Calculated properties

Task: estimate the CAM-B3LYP result for AgAuZnSiTe4 (I-4).
Answer: theoretical E_g 2.9 eV